compound  space group  method  alloy formation enthalpy from the C2 parent compounds Mg$_2$Ge$_2$PAs$_3$ and Mg$_2$Ge$_2$PBi$_3$ [meV/atom]
Mg$_2$Ge$_2$PBiAs$_2$  C2, no. 5  vdW-DF-cx  9.975